Calculated properties

Ra2ScUO6 in Fm-3m, No. 225 was studied in r²SCAN+U, where its me* equals 3.50 m_e.

Within r²SCAN+rVV10, Na2InCl5 in Cmcm is found to have an In 5s orbital occupancy per atom of 0.8, an In 5s-band center vs. VBM (occupied states) of -5.92 eV, an In 5p orbital occupancy per atom of 1.4, a Cl 3p orbital occupancy per atom of 5.6 and a Cl 3p-band center vs. VBM (occupied states) of -1.24 eV.

Within DFT (r2SCAN), VNi12Ge3 in P4/mmm, No. 123 is found to have an average atomic basin volume of vanadium from Bader analysis of 9.0 Å^3, an average atomic basin volume of nickel from Bader analysis of 10.8 Å^3 and an average atomic basin volume of germanium from Bader analysis of 12.4 Å^3.

Within DFT (r2SCAN), Y3W2N6 in I4/mmm, No. 139 is found to have a R at λ = 450 nm of 31 %, a R at λ = 550 nm of 21 %, a R at λ = 633 nm of 17 % and a R at λ = 650 nm of 17 %.

FrTbCdSe3 in Cmcm was studied in r²SCAN+rVV10, where its electron DOS mass mde equals 0.26 m_e, its NC (300 K) equals 3.4e+18 cm^-3, its energy difference between the first and second conduction bands equals 0.24 eV, its hole effective mass mh* equals 0.82 m_e, its mh* (DOS) equals 1.3 m_e and its Nv at room temperature equals 3.6e+19 cm^-3.

Sc5In2Bi in I4/mcm, No. 140 was studied in DFT (r2SCAN), where its Sc 3d projected DOS at the Fermi level (states/eV per Sc atom) equals 0.91, its In 5s projected DOS at the Fermi level (states/eV per In atom) equals 0.011, its In 5p projected DOS at the Fermi level (states/eV per In atom) equals 0.19, its Bi 6s projected DOS at the Fermi level (states/eV per Bi atom) equals 0.014 and its Bi 6p projected DOS at the Fermi level (states/eV per Bi atom) equals 0.047.

K2BaMnV2O8 in P-3m1, No. 164 was studied in r²SCAN+U, where its electron DOS mass mde equals 3.3 m_e, its NC (300 K) equals 1.5e+20 cm^-3, its energy separation to the next conduction band of the same spin equals 0.00 eV, its energy separation to the opposite-spin conduction band minimum equals 0.12 eV, its hole effective mass mh* equals 25 m_e and its mh* (DOS) equals 17 m_e.

V3Zn2C in P4_132, No. 213 was studied in DFT (r2SCAN), where its volume-normalised absorption cross-section of a small spherical particle in water over 400–700 nm equals 14 μm²/μm³ and its volume-normalised absorption cross-section of a small spherical particle in water over 700–1350 nm equals 4.1 μm²/μm³.

La4ZnC in C2/c, No. 15 was studied in DFT (r2SCAN), where its net magnetization equals 0.005 T and its spin polarization at EF equals -9 %.

Ir5CuGa6 in P2/m was studied in DFT (r2SCAN), where its lightness (L*) equals 77, its CIELAB a* equals 1, its b* value equals 5 and its chroma (C*ab) equals 5.

CaAgGe2 in Pnma, No. 62 was studied in DFT (r2SCAN), where its lightness (L*) equals 72, its CIELAB a* equals 2, its b* value equals -3 and its chroma (C*ab) equals 4.

Tl3U2NpSe6 in C2/m was studied in r²SCAN+rVV10, where its me* equals 0.47 m_e.

C14H15ClCuN2O7 in P-1, No. 2 was studied in r²SCAN+rVV10, where its ΔE_hull equals 201 meV atom⁻¹, its cohesive energy Ec equals 4.89 eV atom⁻¹ and its theoretical density equals 1.88 g/cm3.

Within r²SCAN+rVV10, C10H20O2Si in P-1, No. 2 is found to have a shortest H–O distance of 0.98 Å, a shortest H–C distance of 1.09 Å and a shortest Si–O distance of 1.65 Å.

Within DFT (r2SCAN), Pb(OH)At in Pnma, No. 62 is found to have a shortest O–H distance of 0.97 Å, a shortest Pb–O distance of 2.37 Å and a shortest H–At distance of 3.16 Å.

cubic LaAlO3 in Pm-3m was studied in DFT (r2SCAN), where its ⟨q_Bader⟩(La) equals 2.15 e, its ⟨q_Bader⟩(Al) equals 2.60 e and its ⟨q_Bader⟩(O) equals -1.58 e.

Within DFT (r2SCAN), Y4CuZn3 in P4/mmm is found to have a lightness (L*) of 74, a CIELAB a* of 1, a b* value of 2 and a chroma (C*ab) of 2.

Within DFT (r2SCAN), Ca3AgSn12 in P4/mmm, No. 123 is found to have a width of the energy range where the principal components of Re ε differ in sign of 0.00 eV and a mean ε2 over 800–2500 nm (interband only, no Drude term) of 103.

La2CoRu2 in Immm, No. 71 was studied in DFT (r2SCAN), where its site-projected magnetic moment of La equals -0.07 μ_B, its site-projected magnetic moment of Co equals 2.05 μ_B and its site-projected magnetic moment of Ru equals 0.60 μ_B.

Cs2Ce2Se3S in P3m1, No. 156 was studied in r²SCAN+rVV10, where its volume equals 34 Å^3/atom.

Cs2ThI6 in Fm-3m, No. 225 was studied in r²SCAN+rVV10, where its volume equals 47 Å^3/atom.

C2H5Cu2N5O5S in P2_1/c, No. 14 was studied in r²SCAN+rVV10, where its ΔEf equals -0.6 eV atom⁻¹.

Nd2O2(CO3) in Cmcm was studied in DFT (r2SCAN), where its ΔEf equals -3.0 eV atom⁻¹.

Within r²SCAN+rVV10, K2LiUSe4 in P2/m is found to have an electron effective mass along the b axis of 3.5 m_e and an electron mass 8° off the a-axis of 16 m_e.

ZnAlON in Pmc21 was studied in GW (G₀W₀@r²SCAN), where its computed electronic band gap equals 4.0 eV.

Within DFT (r2SCAN), HfTiP2 in P-3m1, No. 164 is found to have a ΔEf of -1.4 eV atom⁻¹.

FePd8Au2 in C2/m, No. 12 was studied in DFT (r2SCAN), where its Fe 3d projected DOS at the Fermi level (states/eV per Fe atom) equals 0.35, its Pd 4d projected DOS at the Fermi level (states/eV per Pd atom) equals 0.78 and its Au 5d projected DOS at the Fermi level (states/eV per Au atom) equals 0.20.

Ta2NbWCo2 in Fmm2, No. 42 was studied in DFT (r2SCAN), where its ΔEf equals -0.1 eV atom⁻¹.

Ti6In2Si in P-62m, No. 189 was studied in DFT (r2SCAN) (remark: metallic, and in good metals electrons carry most of the heat), where its Pugh's ratio B/G equals 2.07, its vl equals 5.57 km s⁻¹, its transverse sound velocity equals 3.02 km s⁻¹, its mean sound speed equals 3.37 km s⁻¹, its TD equals 382 K and its theoretical minimum κL equals 0.94 W/mK.

Within DFT (r2SCAN), NiPd14Ga in Amm2, No. 38 is found to have a net magnetization of 0.22 T and a spin polarization at EF of -58 %.

Within r²SCAN shifted to the HSE06 gap, CaHfWO6 in P-31c, No. 163 is found to have a direct absorption edge (α = 1 μm⁻¹) of 5.04 eV, a computed absorption edge offset above Eg of 0.05 eV, a direct absorption edge (α = 10 μm⁻¹) of 5.17 eV, an absorption coefficient at 589 nm from direct transitions of 0.00 per μm and an ideal solar cell efficiency η (thickness L = 0.5 μm, direct absorption) of 0.0 %.

Cs2KGaH6 in Fm-3m, No. 225 was studied in DFT (r2SCAN), where its me* equals 0.37 m_e.